Calculated properties

binary-encounter-Bethe (BEB) theory on G0W0 levels//ωB97X-D3(BJ) run on gaseous PbS, name: lead monosulfide (remark: not checked against measurements; too low, as an outer core shell is left out) finished: electron energy at the peak of the ionization cross section = 49 eV
ωB97M-V/SMD//B3LYP-D4 run on third transition state in the aqueous oxidation of the Ga-As bond of Ga(OH)2(H2O)-AsH2 (a cluster model of GaAs) by HO2⁻, 3 further explicit waters, etchant at 1 mol/L, multistep oxidation; at this point: Ga-O forms finished: Ga-As Wiberg bond order (bond to the leaving group) = 0.64, intrinsic atomic orbital charge on the central Ga = 1.10 e, intrinsic atomic orbital charge on the leaving As = 0.83 e, Ga-O Wiberg bond order (forming bond) = 0.14
r2SCAN+rVV10 run on (101)-oriented α-cristobalite SiO2 with a single-silanol surface concentration of 4.9 × 10¹⁴ cm⁻², C atom (in C9H17N2O3Ti; bonded to H and 2 C; C-C 1.34 to 1.47 Å) of the adsorbed product of the step O-Ti(C5H5)(NMe2)2* + O3 → O-Ti(NMe2)2(C5H5O3)* (earlier: TiCp(NMe2)3 binds at O-H and loses NMe2 as HNMe2), coverage 0.61 × 10¹⁴ cm⁻² (remark: the product may have lower forms) finished: bond length C-H = 1.08 Å, height above the adsorbate-free surface's top heavy atom = 3.4 Å
PBEsol run on fcc Al Σ9 (221)[1-10] symmetric tilt GB, elongated perpendicular to the interface at 0 K, in-plane lattice constrained, 80-site bicrystal, least width 5.6 Å, interfaces separated by 14 Å, 450 eV cutoff (remark: not checked against measurements; a rearranged structure's, as it gave way in part first, so it may depend much on the loading steps; usually a few % past an instability) finished: ideal tensile strength (the highest normal stress) = 9.3 GPa